Within mBJ, rhombohedral Al1 Ga2 In1 O6 in R3, rhombohedral is found to have a reciprocal of the direction-averaged inverse hole effective mass of 2.052 m₀.
Within MACE-MPA-0 (machine-learned potential), the V_Cu^{0} defect in trigonal Al1 Cu2 Ga1 O4 in P-3m1, trigonal (32-atom supercell, referenced to the pure elements) is found to have a defect formation energy of 0.70 eV.
Within PBE+D3, the (010) face of monoclinic Mg1 O2 Zn1 in Cm, monoclinic (4.9 Å thick layer) is found to have an ionization energy of 5.68 eV.
The In_Al defect in B2 ScAl in Pm-3m, cubic (substitution level 1/16) was studied in r2SCAN+SOC (remark: doubtful: it includes the strain energy of another functional's geometry), where its energy of substitution equals 0.10 eV.
Within DFT (LDA), the (010) face of orthorhombic Hf1 O4 Zr1 in Pmmn, orthorhombic (3.6 Å thick layer) (remark: doubtful: it includes the strain energy of another functional's geometry) is found to have a γ_surf of 1.38 J/m².
Within vdW-DF-C09, rhombohedral Ag2 Cl6 Re1 in R-3, rhombohedral is found to have a total magnetic moment per atom of 0.33 μB per atom.
Within MACE-MPA-0 (machine-learned potential), monoclinic As2 W1 in C2/m, monoclinic is found to have a volume per atom of 17.4 Å^3/atom.
An atomically thin sheet of P1 S5 Se6 W6 (intermediate defect pair) was studied in MACE-MPA-0 (machine-learned potential), where its pair interaction energy (negative = attractive) equals 0.110 eV.
Within B3LYP, monoclinic O8 Ti3 Zr1 in P2, monoclinic is found to have a calculated width of the largest electronic gap close to E_F of 4.658 eV and a calculated HOMO-LUMO gap of 4.658 eV.
The (11-20) face of rhombohedral Co1 Ge1 Ni1 Si3 in R3m, rhombohedral (7.6 Å thick layer) was studied in DFT-r2SCAN, where its γ_surf equals 1.46 J/m².
Within DFT-PBE, kieserite-type MgH2SeO5 in C2/c, monoclinic is found to have a formation energy from the elements of -1.32 eV/atom. When MgH2SeO5 (phase not stated) is measured, the formation enthalpy is -1298.2 kJ/mol (powder, 298.15 K, solution calorimetry).
Within DFT-PBE, the (11-20) face of trigonal Ge4 Si1 Sn1 in P3m1, trigonal (H-terminated 6.2 Å slab) is found to have an ionization energy of 4.69 eV.
The (001) face of monoclinic HfO2 in P2_1/c, monoclinic (13.2 Å thick layer) was studied in PET-MAD-S 1.6 (machine-learned potential), where its γ_surf equals 1.71 J/m².
The (11-20) face of rhombohedral Al1 In1 Sb2 in R3m, rhombohedral (4.5 Å thick layer) was studied in HSE06@PBE, where its ionization energy equals 5.29 eV.
The (001) face of tetragonal H1 Li4 P1 in I4_1/a, tetragonal (12.1 Å thick layer) was studied in DFT-PBEsol, where its ionization energy equals 3.36 eV.
Within DFT-HSE06, the (110) face of cubic Cu2 Ni1 in Fm-3m, cubic (11.3 Å thick layer) is found to have a calculated band gap E_g of 0.00 eV.